Task: estimate the HSE06 hybrid DFT result for Sr$_5$Bi$_2$OTe (P4/mmm) (on the lattice of Sr5Bi2OSe).
Answer: calculated lowest direct bandgap 1.343 eV, Voigt–Reuss–Hill shear modulus 26.33 GPa, VRH Young's modulus 66.12 GPa, C11 87.51 GPa, C12 24.75 GPa and C13 22.97 GPa

Q: What does r²SCAN+D3(BJ) give for C$_4$H$_5$BrN$_2$O (P$\bar{1}$) (at 3 GPa)?
A: The cell parameter a is 6.213 angstrom, the unit-cell edge length b is 6.705 angstrom, the lattice constant c is 6.680 angstrom, the mass density is 2.432 g/cm³, the mean nearest-neighbor separation is 1.224 angstrom and the minimum first-shell coordination distance d$_{min}$ of H is 1.006 angstrom.

Task: estimate the GGA-PBEsol result for ZrRuCoGa (F$\bar{4}$3m) (remark: without LO-TO splitting).
Answer: highest optical phonon frequency at Γ 228 cm-1

Task: estimate the GGA-PBEsol result for LiMoPO (Pmma).
Answer: calculated bandgap 0.00 eV